DFT results

Cu2CdSiS4 (Pmn21), at 5 GPa by PBEsol -> strong-absorption onset (α = 10 μm⁻¹) 2.815 eV, spectral reflectance at 589 nm 27.37 %, RI at 589 nm 3.190, optical extinction coefficient at a wavelength of 589 nm 0.115, RI at 193 nm 2.231, optical extinction coefficient at a wavelength of 193 nm 1.696